DFT results

Crystal, System, Functional, Remark, Result
"fluorinated monoclinic HfO2(-111), with 18.3 F per nm²", "O atom (bonded to Mo, and to Hf of the surface) of intact adsorbed MoO2Cl2, coverage 0.76 per nm²", HSE06 ΔSCF on r²SCAN+rVV10 geometries, "its lab check passed, but had no case like this; the surface is metastable, as it has a lower form; a bond of the surface opens", BE(O 1s) relative to E_vac of the surface prior to adsorption (single-line experimental calibration) 538.23 eV; O 1s core-level shift with respect to the substrate line 0.29 eV
OH-terminated anatase TiO₂(001) (4.7 terminal OH nm⁻²), "O atom (in Cl2HOTi; bonded to H and Ti, and to Ti of the surface) of the adsorbed product of the step O-TiCl3* + H2O → O-TiCl2(OH)* + HCl (earlier: TiCl4 binds at O-H and loses Cl as HCl), at a coverage of 0.78/nm²", PBEsol ΔSCF on r²SCAN+rVV10 geometries, "its lab check passed, but had no case like this; the real surface's full reconstruction is left out; the product may have lower forms", BE(O 1s) relative to E_vac of the surface prior to adsorption (single-line experimental calibration) 537.54 eV; O 1s core-level shift with respect to the substrate line 1.85 eV
bare Si(100) in the p(2×2) buckled-dimer reconstruction, "O atom (bonded to C; O-C 1.18 Å) of intact adsorbed Co(CO)3(NO), at a coverage of 0.85/nm²", r²SCAN ΔSCF on r²SCAN+rVV10 geometries, "its lab check passed, but had no case like this; less sure, as electrons probably drifted into a level that the hole pulls down", BE(O 1s) relative to E_vac of the surface prior to adsorption (single-line experimental calibration) 536.74 eV
α-cristobalite SiO₂(101) surface with 4.9 single silanol groups per nm², "O atom (in C2H7O2Si; bonded to H and O; accepting an H bond from O, donating an H bond to O) of the adsorbed product of the step O-SiMe2(NMe2)* + H2O2 → O-SiMe2(OOH)* + HNMe2 (earlier: SiMe2(NMe2)2 binds at O-H and loses NMe2 as HNMe2), at a coverage of 0.61/nm²", PBEsol ΔSCF on r²SCAN+rVV10 geometries, "its lab check passed, but had no case like this; the product may have lower forms; less sure, as electrons probably drifted into a level that the hole pulls down", BE(O 1s) relative to E_vac of the surface prior to adsorption (single-line experimental calibration) 539.26 eV; O 1s core-level shift with respect to the substrate line 1.32 eV
m-phase HfO₂(010) film between TiN(001) contacts with 3.7 added oxygen atoms per square nanometer, added O atom (bonded to 5 Ti at 2.10 to 2.24 Å; in the electrode's outer plane) at O on N's site (in the electrode's outer plane) in a stack, r²SCAN ΔSCF, atoms' shifts narrowly missed their lab check; one small model of the interface; the oxide's binding energies are probably too high, O 1s core-level binding energy referenced to E_F and calibrated against one experimental peak 530.63 eV
sandwich of non-crystalline SiO₂ between molybdenum (110) slabs enriched in oxygen by 1.8 atoms per nm², O atom (bonded to 1 Si at 1.66 Å and 2 Mo at 2.11 to 2.29 Å; 1.7 Å into the amorphous SiO2 from the electrode's outer plane) in a stack, LAK ΔSCF on r²SCAN geometries, "atoms' shifts narrowly missed their lab check; one small model of the interface; the stack has a lower, rebuilt form; the oxide's binding energies are probably too high", O 1s core-level binding energy referenced to E_F and calibrated against one experimental peak 530.39 eV
amorphous Al2O3 with 7.2 OH per nm², "O atom (bonded to C and Al, and to Al of the surface) of intact adsorbed AlMe2(OiPr), coverage 0.90 per nm²", r²SCAN ΔSCF on r²SCAN+rVV10 geometries, "its lab check passed, but had no case like this; one small patch, and a learned potential made the glass; the surface is metastable, as it has a lower form; a bond of the surface opens", BE(O 1s) relative to E_vac of the surface prior to adsorption (single-line experimental calibration) 537.11 eV; O 1s core-level shift with respect to the substrate line 1.08 eV; O 1s BE shift from the substrate line (initial-state part only) 0.89 eV; final-state term of ΔE_B(O 1s) relative to the substrate peak 0.19 eV
"Si0.5Ge0.5(100)-(2×1), with one H on each dimer atom", "O atom (in C4H12HfO4; bonded to C and Hf, and to Si of the surface) of reacted Hf(OMe)4 (inserted into a surface Ge-Si bond), coverage 0.82 per nm²", HSE06 ΔSCF on r²SCAN+rVV10 geometries, "its lab check passed, but had no case like this; one random arrangement of the alloy; other products may be lower", BE(O 1s) relative to E_vac of the surface prior to adsorption (single-line experimental calibration) 537.64 eV
monoclinic ZrO₂(1̄11) hydroxylated to 4.5 bridged OH groups/nm², "surface O atom (bonded to H and Zr; accepting an H bond from O; 0.8 Å above the adsorbate-free surface's top heavy atom) beside intact adsorbed MeOH, at a coverage of 0.75/nm²", r²SCAN ΔSCF on r²SCAN+rVV10 geometries, "its lab check passed, but had no case like this; a bond of the surface opens", BE(O 1s) relative to E_vac of the surface prior to adsorption (single-line experimental calibration) 535.88 eV; O 1s core-level shift with respect to the substrate line 1.22 eV; O 1s BE shift from the substrate line (initial-state part only) -0.05 eV; final-state term of ΔE_B(O 1s) relative to the substrate peak 1.27 eV
bare W(110) slab, "O atom (in ClMoO2; bonded to Mo, and to W of the surface; one of 2 alike) of reacted MoO2Cl2 (split into ClMoO2 (on W) and Cl (on W)), at a coverage of 0.88/nm²", r²SCAN ΔSCF on r²SCAN+rVV10 geometries, "its lab check passed, but had no case like this; other products may be lower", O 1s core-level binding energy relative to E_F (calibrated against one experimental peak) 529.97 eV
"bare NiSi(010), in the setting Pnma, whose b is the shortest axis", "O atom (bonded to 2 Si of the surface) of reacted O3 (split into O (on Si) and 2 × O (on Ni and Si)), coverage 0.89 per nm²", RPBE ΔSCF on r²SCAN+rVV10 geometries, "its lab check passed, but had no case like this; the thin slab distorts; the surface is metastable, as it has a lower form; other products may be lower", O 1s core-level binding energy relative to E_F (calibrated against one experimental peak) 530.42 eV
bare RuAl(110), "O atom (bonded to Al and 2 Ru of the surface; one of 3 alike) of reacted O3 (split into 3 × O (on Al and Ru)), coverage 1.00 per nm²", PBEsol ΔSCF on r²SCAN+rVV10 geometries, "its lab check passed, but had no case like this; other products may be lower", O 1s core-level binding energy relative to E_F (calibrated against one experimental peak) 530.00 eV